{"formula": "rhombohedral SrRuIr2Ga4", "sg": "R-3m", "case": "Cu incorporated on the Ru sublattice, 1 out of 4", "xc": "DFT-HSE06", "density of states within about 0.4 eV of the Fermi level [states/eV per atom]": 0.260}
{"formula": "1T-TiTe2", "sg": "P-3m1", "case": "Pt substituting for Ti, 1 in 9", "xc": "rev-vdW-DF2", "density of states within about 0.4 eV of the Fermi level [states/eV per atom]": 0.547}
{"formula": "orthorhombic CeNiAlSi3", "sg": "Cmcm", "xc": "DFT (LDA)", "remark": "doubtful: the average over energy may be far from the value at the Fermi level itself, and can even change the other way", "density of states within about 0.4 eV of the Fermi level [states/eV per atom]": 0.944}
{"formula": "cubic Cu7Al", "sg": "Fm-3m", "case": "Zn incorporated on the Al sublattice, 1 out of 4", "xc": "DFT-r2SCAN", "density of states within about 0.4 eV of the Fermi level [states/eV per atom]": 0.278}
{"formula": "Co3Ni4Al7", "sg": "Pm", "xc": "DFT-HSE06", "density of states within about 0.4 eV of the Fermi level [states/eV per atom]": 0.317}
{"formula": "tetragonal In5Sn3", "sg": "P4/mmm", "case": "Pb incorporated on the Sn sublattice (site 1 of 2), 16.7% Pb doping", "xc": "AM05", "density of states within about 0.4 eV of the Fermi level [states/eV per atom]": 0.490}
{"formula": "monoclinic CdCu11As4S12Se4", "sg": "Cm", "xc": "r²SCAN+SOC", "density of states within about 0.4 eV of the Fermi level [states/eV per atom]": 0.256}
{"formula": "tetragonal TiCu2Sb", "sg": "P4/mmm", "case": "neutral Ti on the Sb site, periodic cell with 32 atoms", "xc": "DFT-PBEsol", "density of states within about 0.4 eV of the Fermi level [states/eV per atom]": 0.650}